First-principles data

[HSE06] low quartz (silica), Fᵢ-As_Si, charge +1, spin 1/2, about C1 symmetry, nucleus: O with 2 Si at 1.65 Å, 1.93 Å from the atom with the most spin: integrated p spin density inside the atomic PAW sphere = 0.346 electrons